DFT results

## TiMoSiC3 [P3m1], neutral C vacancy (site 2 of 6), 48-atom cell
DFT-LDA results
density of states within about 0.4 eV of the Fermi energy: 0.234 states/eV per atom

## BLa₂Pd₆Sn [C2/m, monoclinic], neutral La self-interstitial, 30 atoms per supercell
HSE06 hybrid DFT results
density of states within about 0.4 eV of the Fermi energy: 0.335 states/eV per atom

## Ga5AlN2As4 [Cm], Bi substituting for As (site 4 of 4), 1 in 12
vdW-DF2 results
density of states within about 0.4 eV of the Fermi energy: 0.056 states/eV per atom

## GaNiRu₂Sc₄ [R-3m, rhombohedral]
r2SCAN+SOC results
density of states within about 0.4 eV of the Fermi energy: 0.499 states/eV per atom

## Zr4SnC2Se [P-6m2], neutral Zr vacancy (site 2 of 2), 32-atom cell
HSE06 hybrid DFT results
remark: doubtful
density of states within about 0.4 eV of the Fermi energy: 0.220 states/eV per atom

## AsCuPd₆ [C2/m, monoclinic]
r2SCAN+SOC results
density of states within about 0.4 eV of the Fermi energy: 0.675 states/eV per atom

## Ca₃La₂ [R-3m, rhombohedral], neutral La-on-Ca antisite (next to 12 Ca), 35 atoms per supercell
r2SCAN+rVV10 results
density of states within about 0.4 eV of the Fermi energy: 1.314 states/eV per atom

## D03 Fe₃Ga [Fm-3m, cubic]
TM results
density of states within about 0.4 eV of the Fermi energy: 0.920 states/eV per atom
spin polarisation of the electronic states near the Fermi level: -46.21 %
largest atomic spin magnetic moment: 2.403 μB
experiment: ordered moment = 2.18 μB (for Fe, 298 K, site D)

## S₂Se₂V₅ [C2/m, monoclinic]
MS-PBEl results
density of states within about 0.4 eV of the Fermi energy: 0.633 states/eV per atom

## TiNb2 [I4/mmm], Hf substituting for Ti, 1 in 9
r2SCAN meta-GGA results
density of states within about 0.4 eV of the Fermi energy: 1.500 states/eV per atom

## In₂NZr₄ [I4₁/amd, tetragonal]
HSE06 hybrid DFT results
density of states within about 0.4 eV of the Fermi energy: 0.445 states/eV per atom

## Ge₁₁Sn [R3, rhombohedral], substitutional Sb impurity at the Sn site, on 1 of 4 sublattice sites
GFN1-xTB (tight binding) results
density of states within about 0.4 eV of the Fermi energy: 0.184 states/eV per atom

## Mo₂Si₅Ti₄ [C2/c, monoclinic], substitutional Sb impurity at the Si site (next to 4 Mo, 3 Si and 3 Ti), on 1 of 20 sublattice sites
r2SCAN+SOC results
density of states within about 0.4 eV of the Fermi energy: 0.470 states/eV per atom

## molybdenum triboride (MoB₃) [R-3m, rhombohedral], substitutional S impurity at the B site, on 1 of 24 sublattice sites
r2SCAN meta-GGA results
density of states within about 0.4 eV of the Fermi energy: 0.231 states/eV per atom

## Co₂Fe₃Ni₇ [Amm2, orthorhombic], neutral C interstitial, 24 atoms per supercell
DFT (PBEsol) results
density of states within about 0.4 eV of the Fermi energy: 0.808 states/eV per atom
spin polarisation of the electronic states near the Fermi level: -47.85 %
total spin moment per cell: 29.48 μB
largest atomic spin magnetic moment: 2.830 μB

## NbNiTa [Fddd, orthorhombic]
DFT (PBEsol) results
density of states within about 0.4 eV of the Fermi energy: 1.038 states/eV per atom
Hill-averaged shear modulus GH: 73.64 GPa
Hill-averaged Young's modulus: 198.8 GPa
Poisson's ratio (Voigt–Reuss–Hill average): 0.350
longitudinal wave speed cL in a polycrystal: 5.136 km/s
isotropic aggregate VS: 2.469 km/s

## Co₂Hf₃Si₃ [Cmcm, orthorhombic]
rVV10 results
density of states within about 0.4 eV of the Fermi energy: 0.719 states/eV per atom

## AuCa₂Pd₃Si₄ [P-4m2, tetragonal]
BEEF-vdW results
density of states within about 0.4 eV of the Fermi energy: 0.467 states/eV per atom

## Ge₂Pt₇V [I4/mmm, tetragonal]
r2SCAN+rVV10 results
density of states within about 0.4 eV of the Fermi energy: 0.504 states/eV per atom
spin polarisation of the electronic states near the Fermi level: 29.30 %
largest atomic spin magnetic moment: 1.644 μB

## cubic perovskite BaMoO3 [Pm-3m], As substituting for O, 1 in 24
MS1 results
density of states within about 0.4 eV of the Fermi energy: 0.382 states/eV per atom

## Ta3TiMo2Pt2 [I4mm]
OFR2 results
density of states within about 0.4 eV of the Fermi energy: 0.763 states/eV per atom

## rock-salt HfN [Fm-3m], Mn substituting for Hf, 6.25% Mn
DFT (PBEsol) results
remark: doubtful
density of states within about 0.4 eV of the Fermi energy: 0.306 states/eV per atom
total spin moment per cell: 4.199 μB
largest atomic spin magnetic moment: 3.775 μB

## Ca₄CuIr [C2/c, monoclinic], neutral Ca-on-Cu antisite, 24 atoms per supercell
mBEEF results
density of states within about 0.4 eV of the Fermi energy: 0.615 states/eV per atom

## Ca₃RhZn₃ [P-1, triclinic], neutral Ca-site vacancy (7-fold site), 28 atoms per supercell
DFT (PBEsol) results
density of states within about 0.4 eV of the Fermi energy: 0.549 states/eV per atom

## NaInGe [F-43m], neutral Ge interstitial, 24-atom cell
DFT (PBEsol) results
density of states within about 0.4 eV of the Fermi energy: 0.225 states/eV per atom

## Au₅In₆Sb₄ [P1, triclinic], neutral In-on-Au antisite (site 4 of 5), 30 atoms per supercell
r2SCAN meta-GGA results
density of states within about 0.4 eV of the Fermi energy: 0.350 states/eV per atom

## A15 PdV₃, substitutional As impurity at the vanadium site, on 1 of 24 sublattice sites
HSE06 hybrid DFT results
density of states within about 0.4 eV of the Fermi energy: 0.792 states/eV per atom

## NiSiZr [Pnma, orthorhombic]
DFT-LDA results
density of states within about 0.4 eV of the Fermi energy: 0.489 states/eV per atom

## AuCaGeZn₂ [I4mm, tetragonal], neutral Zn-site vacancy, 25 atoms per supercell
DFT (PBEsol) results
density of states within about 0.4 eV of the Fermi energy: 0.392 states/eV per atom

## TaWN2 [Cmc21], Bi substituting for Ta, 1 in 8
HSE12s results
density of states within about 0.4 eV of the Fermi energy: 0.302 states/eV per atom

## HgPb₃Sn₂Te₆ [Pm, monoclinic]
TASK results
remark: doubtful: the cells may differ in a second way, such as a distortion that only some of them made, so their differences needn't come from the stated change
density of states within about 0.4 eV of the Fermi energy: 0.115 states/eV per atom

## Ag₂Au₃In [Pmmn, orthorhombic], neutral In-on-Ag antisite, 24 atoms per supercell
r2SCAN meta-GGA results
density of states within about 0.4 eV of the Fermi energy: 0.282 states/eV per atom